BaPbPCl in Pmm2
functional: rVV10
volume: 32.1 Å³ per atom

zirconium titanium silicide ZrTiSi in I4/mmm
functional: DFT (r2SCAN)
density of states within about 0.2 eV of the Fermi level: 0.905 states/eV per atom
shear modulus (Hill average): 67.89 GPa
Young's modulus (Hill average): 174.7 GPa
elastic constant C11: 179.4 GPa
elastic constant C12: 134.0 GPa
elastic constant C13: 77.42 GPa

Si3Ru2C2N3 in R3m, at 16 GPa
functional: DFT (r2SCAN)
density of states within about 0.2 eV of the Fermi level: 0.360 states/eV per atom

CrRhPtPd in P4mm, +1.5% biaxial strain in the (100) plane
functional: DFT (PBEsol)
volume: 14.0 Å³ per atom

intermetallic NiAl2 in C2/m, -1.5% biaxial strain in the (100) plane
functional: DFT (r2SCAN)
volume: 13.0 Å³ per atom

hafnium vanadium nickel silicide HfV2NiSi4 in Pm
functional: DFT (PBEsol)
formation energy: -0.47 eV per atom

NbV2Si6 in C222
functional: PET-OMat-S (machine-learned potential)
lowest optical phonon at the zone centre (negative if imaginary): 154.7 cm⁻¹

cesium lithium chromium hydride Cs2LiCrH6 in P-3m1, spins alternating (10-10) planes
functional: DFT (PBEsol)
magnetic moment: 0.00 μB per atom

K2NaGeOF5 in I4mm, +1.5% biaxial strain in the (110) plane
functional: hybrid DFT (HSE06)
volume: 14.6 Å³ per atom

intermetallic Y2Fe2In in Cmmm, +1.6% biaxial strain in the (010) plane
functional: vdW-DF-cx
density of states within about 0.2 eV of the Fermi level: 0.915 states/eV per atom

SnSb4Te7 in P-3m1
functional: r²SCAN+rVV10
lattice constant a: 4.322 Å
lattice constant c: 24.29 Å
density: 6.333 g/cm³
mean distance to the nearest neighbour: 3.054 Å
experimental value: a = 4.313, c = 23.796 Å (hexagonal, tetradymite-like layered, XRD)

PbFBr in C2/m
functional: r²SCAN+rVV10
hole mass (harmonic mean over directions): 1.064 m_e

Pd6AuCu2Sn3 in Pmmm, -1.5% biaxial strain in the (010) plane
functional: optB88-vdW
density of states within about 0.4 eV of the Fermi level: 0.456 states/eV per atom

intermetallic TaCo2Al5 in I4/mmm, at 6 GPa
functional: HISS+SOC
calculated band gap: 0.00 eV

fcc cobalt metal, -2% uniaxial strain along [001]
functional: DFT (PBEsol)
density: 9.413 g/cm³
mean distance to the nearest neighbour: 2.439 Å
shortest distance from Co to its first shell of neighbours: 2.439 Å
longest distance from Co to its first shell of neighbours: 2.473 Å
mean transverse strain: 0.773 %
experimental value: unstrained Co (fcc, Fm-3m): density 8.8 g/cm³ (298 K)

Cd3ZnTe2Se2 in Cm, P1 order with 50% unlike pairs
functional: mBEEF
remark: doubtful: it includes the strain energy of another functional's geometry
energy relative to the C2 order: 1.261 meV/atom

gold silver chloride AuAgCl6 in P312, at 0.5 GPa
functional: hybrid DFT (HSE06)
change in volume: -2.282 %

Mn6CN2 in P-31m, at 10 GPa
functional: DFT (LDA)
magnetic moment: 0.27 μB per atom

dicobalt nitride in Pnnm
functional: AM05
density of states within about 0.2 eV of the Fermi level: 0.911 states/eV per atom

CS14 in R-3m, +3% biaxial strain in the (0001) plane
functional: BEEF-vdW
calculated band gap: 2.59 eV

intermetallic RuCoPtPd in Pmmm, on the lattice of FeCoPtPd
functional: PBEsol+DMFT
largest lasting moment of a d shell in the paramagnet: 0.874 μB
largest instantaneous moment of a d shell: 1.663 μB
mass enhancement of the quasiparticles: 1.770

intermetallic MnAl2Ga in P6_3/mmc, spins 90° spiral
functional: WC
calculated band gap: 0.00 eV

gold indium antimonide Au2In2Sb in P3m1, at 2 GPa
functional: WC
density of states within about 0.2 eV of the Fermi level: 0.396 states/eV per atom

In2Ga5P6Sb in R3m, +0.75% biaxial strain in the (0001) plane
functional: hybrid DFT (HSE06)
lattice constant a: 4.045 Å
lattice constant c: 68.87 Å
density: 4.521 g/cm³
mean distance to the nearest neighbour: 2.404 Å
shortest distance from Sb to its first shell of neighbours: 2.555 Å
longest distance from Sb to its first shell of neighbours: 2.805 Å

RbCaH3 in Pm-3m, +2.4% biaxial strain in the (001) plane
functional: hybrid DFT (HSE06)
calculated smallest direct gap: 4.469 eV
energy relative to the unstrained cell: 4.078 meV/atom
mean in-plane stress, positive in tension: 1.302 GPa

intermetallic Au3Ag6In2 in C2/m
functional: AM05
density of states within about 0.4 eV of the Fermi level: 0.274 states/eV per atom

magnesium gallium oxide in Pnma
functional: evGW0@r²SCAN
calculated smallest direct gap: 5.606 eV

intermetallic WCo4Al5 in P4/mmm
functional: DFT (r2SCAN)
bulk modulus: 192 GPa

Ti8GaC4 in I4/m
functional: mBEEF
remark: doubtful: it includes the strain energy of another functional's geometry
formation energy: -0.74 eV per atom

intermetallic ZrMnZn3Hg in R3m, +2.4% uniaxial strain along [0001], other dimensions held
functional: DFT (PBEsol)
density of states within about 0.2 eV of the Fermi level: 0.519 states/eV per atom
spin polarisation near the Fermi level: -26.97 %
largest spin moment on one atom: 2.816 μB
energy relative to the unstrained cell: 3.831 meV/atom
uniaxial stress, positive in tension: 2.923 GPa

intermetallic Mo2RhPt in Cmmm
functional: DFT (PBEsol)
volume: 14.6 Å³ per atom

intermetallic Ba4Sr3MgSn4 in Pm
functional: DFT (r2SCAN)
formation energy: -0.74 eV per atom